First-principles data

| Formula | Case | Method | Remark | TS energy shift, covered minus clean surface, gas-referenced [eV] |
|---|---|---|---|---|
| the reaction Ru(cymene)(tmm)* → Ru(tmm)* + cymene* on Ru(0001) precovered with 5.0 H per nm² | 1.59 nm² cell, cymene: p-cymene, tmm: trimethylenemethane | rev-vdW-DF2 | this method missed its lab check on clean surfaces' barriers; the search may have missed a lower arrangement of the layer; the saddle is mainly another motion than the bond's breaking; the clean surface's value is doubtful | 0.18 |
| reaction N2H4* → 2 NH2* on Ir(111) precovered with 2.5 Me-amd per nm² | 1.61 nm² cell, Me-amd: N,N'-dimethylacetamidinate | r2SCAN+rVV10//rev-vdW-DF2 | the same calculation in rev-vdW-DF2 missed its lab check on clean surfaces' barriers; the clean surface's cell may differ in width | 0.59 |
| reaction Ni(tmeda)Cl2* → Ni(tmeda)Cl* + Cl* on Ni/Si-terminated NiSi(111) precovered with 2.6 Si per nm² | 1.54 nm² cell, tmeda: tetramethylethylenediamine | RPBE//rev-vdW-DF2 | the surface itself rearranges; may be bound too weakly, as this method favours another spin; further bonds break past the saddle; it binds differently on the clean surface | 0.61 |
| the reaction CH3OH* → CH3* + OH* on Mo(110) precovered with 2.9 (CH3)3CN per nm² | 1.75 nm² cell | optB88-vdW//rev-vdW-DF2 | the same calculation in rev-vdW-DF2 missed its lab check on clean surfaces' barriers; a structure isn't fully relaxed; a lower path, on which other bonds change too, may exist; the clean surface's cell may differ in width | 0.43 |
| reaction Rh(acac)(CO)2* → Rh(CO)2* + acac* on Rh(211) precovered with 1.7 acac per nm² | 1.78 nm² cell, acac: acetylacetonate | r2SCAN+rVV10//rev-vdW-DF2 | the same calculation in rev-vdW-DF2 missed its lab check on clean surfaces' barriers; the slab's lower magnetic state isn't used; it binds differently on the clean surface | 1.20 |
| reaction Pt(CH3)3(Cp)* → Pt(CH3)3* + (Cp)* on Si-terminated PtSi(011) (axes b < a < c) precovered with 5.7 Cl per nm² | 1.58 nm² cell | RPBE//rev-vdW-DF2 | the surface itself rearranges; the layer rearranges into a higher form than its reference, and a lower one may exist; the clean surface's value is doubtful; DFT didn't follow the whole path; it binds differently on the clean surface | 1.46 |